Simulation summary

r2SCAN+rVV10 run on Mn (elemental manganese) (space group I-43m) (remark: doubtful: the run may have ended in a false, metastable or unconverged electronic or spin state) finished: density of states within about 0.4 eV of the Fermi level = 1.052 states/eV per atom, spin polarisation near the Fermi level = -64.24 %, largest spin moment on one atom = 4.004 μB; vs lab value: ordered moment = 2.32 μB (α, for Mn, site I, noncollinear antiferromagnetic state, Freeman-Watson form factor, neutron diffraction)
DFT-LDA run on 6H-barium ruthenium trioxide (space group P6_3/mmc) finished: density of states within about 0.4 eV of the Fermi level = 0.667 states/eV per atom